First-principles data

We ran r2SCAN on antimony-site sulfur (S_Sb) (site 1 of 2) in AlIn5P4Sb2 (space group P3m1) (substituted fraction x = 1/6) and found that its a-axis length is 4.230 Å, its lattice constant c is 21.21 Å, its mean dopant–neighbour distance over the 4 closest atoms is 2.623 Å and its atomic volume change ΔΩ/Ω0 is -1.310 %.
We ran r2SCAN on TaV2N (space group C2/m) and found that its a-axis length is 7.965 Å, its b-axis lattice constant is 4.403 Å, its lattice constant c is 2.841 Å, its ρ is 9.957 g/cm^3, its ⟨dNN⟩ is 2.015 Å and its lattice angle β of the conventional cell is 96.32 degrees.